{"formula": "K2Ag3Br8", "sg": "C2/m", "xc": "r2SCAN+rVV10", "shortest Ag–Br bond length [Å]": 2.53, "shortest K–Br bond length [Å]": 3.23}
{"formula": "ZrTaFe2", "sg": "Fm-3m", "xc": "DFT (r2SCAN)", "shortest Ta–Fe bond length [Å]": 2.70, "shortest Zr–Fe bond length [Å]": 2.70}
{"formula": "La2MnNi9", "sg": "P4/mmm", "xc": "DFT (r2SCAN)", "shortest Mn–Ni bond length [Å]": 2.48, "minimum Ni–Ni interatomic distance [Å]": 2.48, "shortest La–Ni bond length [Å]": 2.72}
{"formula": "V2S3 (vanadium(III) sulfide)", "sg": "P21/c", "xc": "DFT (r2SCAN)", "shortest V–S bond length [Å]": 2.35}
{"formula": "La3AlGe3", "sg": "Imm2", "xc": "DFT (r2SCAN)", "shortest Al–Ge bond length [Å]": 2.49, "minimum Ge–Ge interatomic distance [Å]": 2.59, "shortest La–Ge bond length [Å]": 3.17}
{"formula": "MnFe3N4", "sg": "I-42m", "xc": "DFT (r2SCAN)", "shortest Fe–N bond length [Å]": 1.89, "shortest Mn–N bond length [Å]": 1.92}
{"formula": "Ca4Pd3Ag", "sg": "Pmm2", "xc": "DFT (r2SCAN)", "shortest Pd–Ag bond length [Å]": 2.75, "minimum Pd–Pd interatomic distance [Å]": 2.78, "shortest Ca–Pd bond length [Å]": 2.98}
{"formula": "MoO3·H2O", "sg": "P-1", "xc": "r2SCAN+rVV10", "shortest O–H bond length [Å]": 0.97, "shortest Mo–O bond length [Å]": 1.70}
{"formula": "NpBrCl2", "sg": "Cc", "xc": "r2SCAN+rVV10", "shortest Np–Cl bond length [Å]": 2.72, "shortest Np–Br bond length [Å]": 2.90}
{"formula": "C-type RhP3O9", "sg": "Cc", "xc": "DFT (r2SCAN)", "shortest P–O bond length [Å]": 1.48, "shortest Rh–O bond length [Å]": 1.99}
{"formula": "Tl2BaNp3O12", "sg": "C2/m", "xc": "r2SCAN+U", "shortest Np–O bond length [Å]": 1.84, "shortest Tl–O bond length [Å]": 2.67, "shortest Ba–O bond length [Å]": 2.89}
{"formula": "LaIr2Al2", "sg": "P4/nmm", "xc": "DFT (r2SCAN)", "shortest Ir–Al bond length [Å]": 2.47, "shortest La–Ir bond length [Å]": 3.26}
{"formula": "YNiCu2", "sg": "Cmcm", "xc": "DFT (r2SCAN)", "shortest Ni–Cu bond length [Å]": 2.46, "shortest Y–Ni bond length [Å]": 2.65}
{"formula": "BiSb7", "sg": "Pm", "xc": "r2SCAN+rVV10", "minimum Sb–Sb interatomic distance [Å]": 2.91, "shortest Bi–Sb bond length [Å]": 2.99}
{"formula": "In2Ga7", "sg": "P-31m", "xc": "DFT (r2SCAN)", "minimum Ga–Ga interatomic distance [Å]": 2.63, "shortest In–Ga bond length [Å]": 2.88}
{"formula": "YCo4Ga", "sg": "P6/mmm", "xc": "DFT (r2SCAN)", "minimum Co–Co interatomic distance [Å]": 2.42, "shortest Co–Ga bond length [Å]": 2.52, "shortest Y–Co bond length [Å]": 2.75}
{"formula": "C12H12N4S2", "sg": "P-1", "xc": "r2SCAN+rVV10", "shortest H–N bond length [Å]": 1.02, "shortest C–H bond length [Å]": 1.08, "shortest C–N bond length [Å]": 1.31, "minimum C–C interatomic distance [Å]": 1.38, "shortest C–S bond length [Å]": 1.67}
{"formula": "Pd5InAl2", "sg": "I4/mmm", "xc": "DFT (r2SCAN)", "shortest Pd–Al bond length [Å]": 2.55, "shortest Pd–In bond length [Å]": 2.89}
{"formula": "LiAlP4O12", "sg": "Pbcn", "xc": "DFT (r2SCAN)", "shortest P–O bond length [Å]": 1.47, "shortest Al–O bond length [Å]": 1.88, "shortest Li–O bond length [Å]": 1.88}
{"formula": "Rh2Pt8Sb", "sg": "C2/m", "xc": "DFT (r2SCAN)", "shortest Rh–Pt bond length [Å]": 2.72, "minimum Pt–Pt interatomic distance [Å]": 2.76, "shortest Pt–Sb bond length [Å]": 2.80}
{"formula": "YRh4Ga6", "sg": "P-6m2", "xc": "DFT (r2SCAN)", "shortest Rh–Ga bond length [Å]": 2.51, "shortest Y–Ga bond length [Å]": 3.12}
{"formula": "Ag7Au", "sg": "Fm-3m", "xc": "DFT (r2SCAN)", "minimum Ag–Ag interatomic distance [Å]": 2.90, "shortest Ag–Au bond length [Å]": 2.90}
{"formula": "La3In2Sn", "sg": "P-3m1", "xc": "DFT (r2SCAN)", "shortest La–In bond length [Å]": 3.36, "shortest La–Sn bond length [Å]": 3.36}
{"formula": "CuMn2Fe3(PO4)6", "sg": "P1", "xc": "r2SCAN+U", "shortest P–O bond length [Å]": 1.50, "shortest Cu–O bond length [Å]": 1.89, "shortest Fe–O bond length [Å]": 1.89, "shortest Mn–O bond length [Å]": 1.96}
{"formula": "Cu2CoSiS4", "sg": "Pmn21", "xc": "DFT (r2SCAN)", "shortest Si–S bond length [Å]": 2.14, "shortest Co–S bond length [Å]": 2.26, "shortest Cu–S bond length [Å]": 2.27}
{"formula": "Sc2RhPuO8", "sg": "Cmmm", "xc": "r2SCAN+U", "shortest Rh–O bond length [Å]": 1.95, "shortest Pu–O bond length [Å]": 2.03, "shortest Sc–O bond length [Å]": 2.06}
{"formula": "BaAgSbSe3", "sg": "C2/c", "xc": "r2SCAN+rVV10", "shortest Ag–Se bond length [Å]": 2.55, "shortest Sb–Se bond length [Å]": 2.57, "shortest Ba–Se bond length [Å]": 3.29}
{"formula": "Ba7Al4Ge9", "sg": "Fmm2", "xc": "DFT (r2SCAN)", "shortest Al–Ge bond length [Å]": 2.46, "shortest Ba–Ge bond length [Å]": 3.35}
{"formula": "YCrB4-type TmAlB4", "xc": "DFT (r2SCAN)", "minimum B–B interatomic distance [Å]": 1.72, "shortest Al–B bond length [Å]": 2.27, "shortest Tm–B bond length [Å]": 2.60}
{"formula": "Na2AgNdI6", "sg": "R3", "xc": "r2SCAN+rVV10", "shortest Ag–I bond length [Å]": 2.77, "shortest Nd–I bond length [Å]": 3.05, "shortest Na–I bond length [Å]": 3.08}
{"formula": "YTi2Pd9", "sg": "P4/mmm", "xc": "DFT (r2SCAN)", "shortest Ti–Pd bond length [Å]": 2.70, "minimum Pd–Pd interatomic distance [Å]": 2.73, "shortest Y–Pd bond length [Å]": 2.80}
{"formula": "RbNa2CeBr6", "sg": "R3", "xc": "r2SCAN+U", "shortest Na–Br bond length [Å]": 2.92, "shortest Ce–Br bond length [Å]": 2.93, "shortest Rb–Br bond length [Å]": 3.34}